{"compound": "amorphous In-Zn-O with In:Zn = 1:5", "system": "Zn atom (bonded to 4 O; 3.39 Å from the defect) at an O vacancy (charge 0; the missing O was bonded to 1 In and 3 Zn; nearest metals In at 2.1 Å, Zn at 2.2 Å, Zn at 2.5 Å, Zn at 2.7 Å and Zn at 3.1 Å)", "method": "LAK on r²SCAN geometries", "remark": "such values missed their lab check; a learned potential made the glass; it may ionize in a larger cell; the sign means little, as η is near 1", "⁶⁷Zn C_Q [MHz]": 16.8}
{"compound": "a-In–Ga–Zn–O with cation ratio In:Ga:Zn = 2:1:2", "system": "Zn atom (bonded to 4 O; 3.43 Å from the defect) at an O vacancy (charge 0; the missing O was bonded to 1 In, 1 Ga and 1 Zn; nearest metals Ga at 1.6 Å, In at 1.6 Å, Zn at 2.0 Å, In at 3.3 Å and Zn at 3.4 Å)", "method": "r2SCAN meta-GGA", "remark": "such values missed their lab check; a learned potential made the glass; the sign means little, as η is near 1", "⁶⁷Zn C_Q [MHz]": -19.1, "asymmetry ηQ of the quadrupole coupling tensor": 0.90}
{"compound": "amorphous In-Zn-O with In:Zn = 1:2", "system": "Zn atom (bonded to 4 O; 2.61 Å from the defect) at interstitial H (charge +1; as a hydroxyl; nearest metals Zn at 2.3 Å, Zn at 2.4 Å, Zn at 2.6 Å, Zn at 2.6 Å and Zn at 2.6 Å)", "method": "HSE06 on r²SCAN geometries", "remark": "such values missed their lab check; a learned potential made the glass", "⁶⁷Zn C_Q [MHz]": 25.8}
{"compound": "amorphous In-Zn oxide (In:Zn = 1:3)", "system": "Zn atom (bonded to 5 O; 3.70 Å from the defect) at an O vacancy with one H 3.9 Å away (charge -1; as H on metal; the missing O was bonded to 1 In and 3 Zn; the metals nearest to the vacant site are Zn at 1.5 Å, Zn at 1.7 Å, Zn at 1.8 Å, Zn at 2.6 Å and Zn at 2.9 Å)", "method": "LAK on r²SCAN geometries", "remark": "such values missed their lab check; a learned potential made the glass; metals trap two of the electrons, and in HSE06 such forms are almost never as stable as charge +1", "⁶⁷Zn C_Q [MHz]": 18.4}
{"compound": "amorphous Ga-Zn-O with Ga:Zn = 2:1", "system": "Zn atom (bonded to 3 O; 3.92 Å from the defect) at an O vacancy (charge +2; the missing O was bonded to 2 Ga and 1 Zn; nearest metals Ga at 2.3 Å, Zn at 2.3 Å, Ga at 2.4 Å, Ga at 3.1 Å and Ga at 3.4 Å)", "method": "r2SCAN meta-GGA", "remark": "such values missed their lab check; a learned potential made the glass", "⁶⁷Zn C_Q [MHz]": 52.7, "asymmetry ηQ of the quadrupole coupling tensor": 0.38}
{"compound": "a-In–Ga–Zn–O with cation ratio In:Ga:Zn = 1:3:6", "system": "Zn atom (bonded to 3 O; to 4 O without the defect; 1.77 Å from the defect) at an O vacancy (charge 0; the missing O was bonded to 4 Zn; nearest metals Zn at 1.6 Å, Zn at 1.8 Å, Zn at 1.8 Å, Zn at 2.9 Å and Zn at 3.1 Å)", "method": "r2SCAN meta-GGA", "remark": "such values missed their lab check; a learned potential made the glass", "⁶⁷Zn C_Q [MHz]": 22.7, "asymmetry ηQ of the quadrupole coupling tensor": 0.28}
{"compound": "amorphous Ga-Zn-O with Ga:Zn = 1:2", "system": "Zn atom (bonded to 4 O; 3.97 Å from the defect) at an O vacancy holding two H (charge +2; as one H on metal and a hydroxyl; the missing O was bonded to 4 Zn; nearest metals Zn at 1.8 Å, Zn at 1.9 Å, Zn at 2.1 Å, Zn at 2.4 Å and Zn at 3.4 Å)", "method": "LAK on r²SCAN geometries", "remark": "such values missed their lab check; a learned potential made the glass", "⁶⁷Zn C_Q [MHz]": 35.8}
{"compound": "a-In–Ga–Zn–O with cation ratio In:Ga:Zn = 2:1:3", "system": "Zn atom (bonded to 4 O; 3.80 Å from the defect) at an O vacancy holding one H (charge -1; as H on metal; the missing O was bonded to 3 In; nearest metals In at 2.1 Å, In at 2.6 Å, In at 2.6 Å, Ga at 2.6 Å and Ga at 3.1 Å)", "method": "LAK on r²SCAN geometries", "remark": "such values missed their lab check; a learned potential made the glass; the structure isn't a minimum in HSE06; it may ionize in a larger cell; metals trap two of the electrons, and in HSE06 such forms are almost never as stable as charge +1", "⁶⁷Zn C_Q [MHz]": -18.0}
{"compound": "amorphous Ga-Zn-O with Ga:Zn = 1:5", "system": "Zn atom (bonded to 4 O and 1 H; to 4 O without the defect; 1.76 Å from the defect) at interstitial H (charge -1; as H on metal; nearest metals Zn at 1.6 Å, Zn at 1.8 Å, Zn at 3.1 Å, Zn at 3.2 Å and Ga at 3.3 Å)", "method": "HSE06 on r²SCAN geometries", "remark": "such values missed their lab check; a learned potential made the glass; usually not the lowest form at this charge", "⁶⁷Zn C_Q [MHz]": 20.1}
{"compound": "amorphous In-Zn oxide (In:Zn = 2:1)", "system": "Zn atom (bonded to 4 O; to 5 O without the defect; 3.14 Å from the defect) at an O vacancy holding two H (charge 0; as two H on metals; the missing O was bonded to 2 In and 2 Zn; nearest metals Zn at 2.1 Å, In at 2.3 Å, In at 2.5 Å, In at 3.0 Å and Zn at 3.3 Å)", "method": "LAK on r²SCAN geometries", "remark": "such values missed their lab check; a learned potential made the glass; includes a lasting rearrangement of the glass", "⁶⁷Zn C_Q [MHz]": 21.5}
{"compound": "a-In–Ga–Zn–O with cation ratio In:Ga:Zn = 1:4:1", "system": "Zn atom (bonded to 4 O; 2.60 Å from the defect) at an O vacancy holding two H (charge +2; as one H on metal and a hydroxyl; the missing O was bonded to 1 In, 1 Ga and 2 Zn; nearest metals Zn at 1.9 Å, Zn at 2.0 Å, Ga at 2.2 Å, In at 2.4 Å and Ga at 3.5 Å)", "method": "HSE06 on r²SCAN geometries", "remark": "such values missed their lab check; a learned potential made the glass; the structure isn't a minimum in HSE06", "⁶⁷Zn C_Q [MHz]": 38.0}
{"compound": "a-In–Ga–Zn–O with cation ratio In:Ga:Zn = 1:1:2", "system": "Zn atom (bonded to 4 O; 2.82 Å from the defect) at interstitial H (charge -1; as H on metal; nearest metals Ga at 1.7 Å, In at 1.9 Å, Zn at 2.8 Å, Zn at 2.9 Å and Zn at 3.2 Å)", "method": "LAK on r²SCAN geometries", "remark": "such values missed their lab check; a learned potential made the glass; usually not the lowest form at this charge", "⁶⁷Zn C_Q [MHz]": -18.5}
{"compound": "InGaZnO4 (amorphous, quench rate = 3 K/ps)", "system": "Zn atom (bonded to 4 O; 2.15 Å from the defect) at an O vacancy (charge +2; the missing O was bonded to 2 In and 2 Zn; nearest metals Zn at 2.1 Å, In at 2.2 Å, In at 2.3 Å, Zn at 2.5 Å and Ga at 2.7 Å)", "method": "HSE06 on r²SCAN geometries", "remark": "such values missed their lab check; a learned potential made the glass; includes a lasting rearrangement of the glass", "⁶⁷Zn C_Q [MHz]": 20.0}
{"compound": "a-In–Ga–Zn–O with cation ratio In:Ga:Zn = 3:1:2", "system": "Zn atom (bonded to 4 O; to 5 O without the defect; 3.70 Å from the defect) at an O vacancy with one H 3.3 Å away (charge -1; as H on metal; the missing O was bonded to 3 In and 1 Zn; the metals nearest to the vacant site are In at 1.7 Å, In at 2.1 Å, In at 2.5 Å, In at 2.7 Å and Zn at 3.7 Å)", "method": "r2SCAN meta-GGA", "remark": "such values missed their lab check; a learned potential made the glass; it may ionize in a larger cell; metals trap two of the electrons, and in HSE06 such forms are almost never as stable as charge +1", "⁶⁷Zn C_Q [MHz]": -16.1, "asymmetry ηQ of the quadrupole coupling tensor": 0.86}
{"compound": "a-In–Ga–Zn–O with cation ratio In:Ga:Zn = 1:1:4", "system": "Zn atom (bonded to 4 O at 1.93 to 2.01 Å), defect-free, melt-quenched sample 6", "method": "LAK on r²SCAN geometries", "remark": "such values missed their lab check; a learned potential made the glass", "⁶⁷Zn C_Q [MHz]": 15.6}
{"compound": "amorphous Ga-Zn-O with Ga:Zn = 1:1", "system": "Zn atom (bonded to 4 O; 2.87 Å from the defect) at an O vacancy holding one H (charge -1; as H on metal; the missing O was bonded to 2 Ga and 1 Zn; nearest metals Ga at 1.9 Å, Zn at 2.1 Å, Ga at 2.6 Å, Zn at 3.0 Å and Zn at 3.1 Å)", "method": "r2SCAN meta-GGA", "remark": "such values missed their lab check; a learned potential made the glass; metals trap two of the electrons", "⁶⁷Zn C_Q [MHz]": -17.8, "asymmetry ηQ of the quadrupole coupling tensor": 0.60}